Simulation summary

[PBEsol] ScInN2 [P4/mmm], (110) surface, 9.1 Å film: IP = 3.9 eV
[PBEsol] (001) rutile HfO2 surface [P42/mnm], slab thickness = 11.2 Å: IP = 5.5 eV
[PBEsol] (11-20) InGaMgO4 surface [R3m], slab thickness = 8.4 Å: IP = 6.0 eV
[PBE] (11-20) LaYO3 surface [P3m1], slab thickness = 5.7 Å: IP = 3.8 eV
[PBEsol] (11-20) Mg3SSeTe surface [P3m1], slab thickness = 6.4 Å: IP = 5.6 eV
[PBE] (010) TaNbAsP surface [Imm2], slab thickness = 3.4 Å: IP = 4.9 eV
[LDA] orthorhombic PdS2 [Pbca], ultrathin sheet, 1-layer: IP = 5.8 eV
[r²SCAN+rVV10] β-Ga2O3 [C2/m], (100) surface, 17.9 Å film: IP = 7.4 eV
[PBEsol] (110) SnSeS surface [Imma], slab thickness = 8.0 Å: IP = 5.8 eV
[PBE] (111) Si surface, 19.0 Å thick hydrogen-passivated film: IP = 4.7 eV
[LDA] CdNiCl4 [C2/m], ultrathin sheet, 2-layer: IP = 6.5 eV
[PBE] quartz (SiO2) [P3121], (0001) slab, slab thickness = 9.1 Å: IP = 8.6 eV [experiment: SiO2 (amorphous): ionisation energy = 9.4 eV]
[PBEsol] MgCdAsCl [P3m1], (11-20) surface, 8.8 Å film (remark: doubtful: the cells may differ in a second way, such as a distortion that only some of them made, so their differences needn't come from the stated change): IP = 5.4 eV
[PBE] (11-20) Si3CGe2 surface [P3m1], slab thickness = 3.6 Å: IP = 4.9 eV
[LDA] (11-20) CuPt-ordered GaAlAs2 surface, slab thickness = 8.1 Å: IP = 5.4 eV
[HSE06@PBE] Ga3SeS2 [C2/m], sheet, 1 layer: IP = 6.6 eV